- Al2CuRhTi2 [P-6m2]: LDA (remark: doubtful: it includes the strain energy of another functional's geometry) ΔE_f -0.5 eV atom⁻¹
- OsKF6 [R-3]: SevenNet-0 (machine-learned potential) ΔE_f -2.1 eV atom⁻¹
- InFe2B2 [Cmmm]: PBEsol ΔE_f -0.2 eV atom⁻¹
- CdSc2 [P6_3/mmc]: HSE06 ΔE_f -0.3 eV atom⁻¹
- TaAsS [P2_1/c]: PBEsol ΔE_f -0.5 eV atom⁻¹
- Zn3Rh2La [P6/mmm]: r2SCAN ΔE_f -0.6 eV atom⁻¹
- Pt2ZrHfSe4Te4 [C2/m]: vdW-DF2 ΔE_f -0.6 eV atom⁻¹
- AlCuMg4 [I422]: r2SCAN ΔE_f 0.0 eV atom⁻¹
- Ba2KSbO [P4/mmm]: HSE06 ΔE_f -1.6 eV atom⁻¹
- Ga3BP4 [R3m]: r2SCAN+D3(BJ) (remark: doubtful: it includes the strain energy of another functional's geometry) ΔE_f -0.3 eV atom⁻¹
- SbScF6 [R-3]: PET-MAD-S 1.6+D3(BJ) (machine-learned potential) (remark: doubtful: it relaxed to a cell whose proportions differ from the given one's by over 8%) ΔE_f -3.3 eV atom⁻¹
- In2GaAlAs4 [P-4m2]: BEEF-vdW ΔE_f -0.3 eV atom⁻¹
- In3Ga2B2Bi7 [R3m]: N12 (remark: doubtful: it includes the strain energy of another functional's geometry) ΔE_f 0.4 eV atom⁻¹
- Ag2BeGeTe3Se [P1]: PBEsol ΔE_f -0.2 eV atom⁻¹
- YAg2Si2 [I4/mmm]: HSE06 (remark: doubtful: it includes the strain energy of another functional's geometry) ΔE_f -0.4 eV atom⁻¹
- AgRuSr2Si2 [P-4m2]: WC (remark: doubtful: it includes the strain energy of another functional's geometry) ΔE_f -0.3 eV atom⁻¹